Calculated properties

SrHfO$_3$ (010) (Pnma) on a Ge (100) (Fd$\bar{3}$m) substrate / r2SCAN+rVV10 with HSE06 band edges (remark: this method missed its lab check) / valence offset (film less substrate): -3.52 eV / conduction offset (film less substrate): 1.55 eV; vs measured: the interface of SrHfO3 with Ge: valence band offset = 3.27 eV (Ge's edge is the higher)
VTc (110) (Pm$\bar{3}$m) on CdSnP$_2$ (110) (I$\bar{4}$2d) / r2SCAN+rVV10 / shortest distance across: 2.31 Å / interface dipole: 0.61 eV
LaAlO3/SrGeO3 on LaAlO3(001) / a dielectric-dependent hybrid + spin-orbit coupling / hole barrier from the first layer into the second: 0.058 eV / calculated first layer's gap: 5.680 eV / calculated second layer's gap: 2.620 eV
Ti$_3$Pt$_5$ on top of Ga$_2$AsSb (001) / r2SCAN with HSE06 band edges (remark: this method failed its lab check) / electron barrier: 0.18 eV / hole barrier: 0.23 eV
MnZr in contact with Al$_2$O$_3$ / r2SCAN with HSE06 band edges (remark: a learned potential made the glass; doubtful) / hole barrier: 4.763 eV
MgAl$_2$O$_4$ (100) (Fd$\bar{3}$m) on Pd (100) (Fm$\bar{3}$m) / r2SCAN+rVV10 (remark: this method missed its lab check) / electronic permittivity of the film along the normal: 2.94
CoAl (110) (Pm$\bar{3}$m)/CdSe (11$\bar{2}$0) (P6$_3$mc) stack / r2SCAN+rVV10 with HSE06 band edges (remark: this method failed a lab check: a barrier's change between two metals on one substrate) / electron barrier: -0.06 eV / hole barrier: 1.52 eV
Y$_{0.8}$Zr$_{0.2}$O$_{1.6}$–Si interface / dielectric-dependent PBE0 (remark: a learned potential made the glass; this method failed its lab check) / calculated insulator gap: 5.606 eV